At the optB88-vdW level, Ba2CaScSb2 (P-4m2) shows a min. optical phonon freq. at Γ (imag. as negative) of 48.68 cm-1.

At the optB88-vdW level, HfSnS2Te2 (P3m1) shows a min. optical phonon freq. at Γ (imag. as negative) of 18.12 cm-1.

At the PBEsol level, Cu2ZnSnS3Se (P1) ([010] axis strained by +2%, remaining dimensions unchanged) shows a min. optical phonon freq. at Γ (imag. as negative) of 70.36 cm-1.

According to PET-OMAD-S (machine-learned potential), Sc4PSe3 (Pm-3m) ((111) biaxial strain, ε∥ = +2%, ε⊥ = 0) has a min. optical phonon freq. at Γ (imag. as negative) of 85.57 cm-1.

According to PBEsol, TiGeO4 (I-4m2) (biaxial ε∥ = -3.6%, (110) plane) has a min. optical phonon freq. at Γ (imag. as negative) of 170.2 cm-1, a direction-averaged optical dielectric constant of 5.322 and a zero-frequency electronic refractive index (directional average) of 2.307.

According to PBEsol, CuCd2GaSe4 (I-4) has a min. optical phonon freq. at Γ (imag. as negative) of 46.46 cm-1.

According to PBEsol, ZnIn2 (I4/mcm) has a min. optical phonon freq. at Γ (imag. as negative) of 53.35 cm-1, an e-ph resistivity at 300 K (I ∥ ab) of 10.07 micro-ohm cm, a phonon-induced electrical resistivity in the c direction at 300 K of 9.345 micro-ohm cm, an electron-phonon coupling strength λ of 0.699 and a mean free path le of conduction electrons at 300 K of 9.436 nm.

At the PBEsol level, ZrPtSn (F-43m) (uniaxially strained by +1.5% along [001]) shows a min. optical phonon freq. at Γ (imag. as negative) of 164.8 cm-1.

At the PBEsol level, TlAlPAs (Cc) shows a min. optical phonon freq. at Γ (imag. as negative) of 45.82 cm-1.

At the r²SCAN+rVV10 level, BiScSeTe2 (R-3m) shows a min. optical phonon freq. at Γ (imag. as negative) of 15.00 cm-1.

At the PBEsol level, IrCu2Al4 (Cmmm) shows a min. optical phonon freq. at Γ (imag. as negative) of 100.3 cm-1, an electron-phonon coupling strength λ of 0.232 and a mean free path le of conduction electrons at 300 K of 19.26 nm.

At the r2SCAN level, B2 RhIn (biaxial ε∥ = -1%, (001) plane) shows a min. optical phonon freq. at Γ (imag. as negative) of 171.6 cm-1.

According to r2SCAN, Pb2Zn3CdO6 (C2) has a min. optical phonon freq. at Γ (imag. as negative) of -175.2 cm-1.

According to PBEsol, CdZn2S2Se (I-4m2) (2 GPa) has a min. optical phonon freq. at Γ (imag. as negative) of 56.24 cm-1, a mean phonon thermal conductivity κph at a temperature of 300 K of 11.54 W/mK, a lattice thermal conductivity perpendicular to the c axis at 300 K of 12.64 W/mK and an average lattice thermal conductivity of the isotopically pure crystal at 300 K of 11.98 W/mK.

At the r2SCAN level, Hf2Ti2C (P-3m1) shows a min. optical phonon freq. at Γ (imag. as negative) of 83.31 cm-1.

At the r2SCAN level, BaMgGa3 (I-4m2) shows a min. optical phonon freq. at Γ (imag. as negative) of 82.97 cm-1.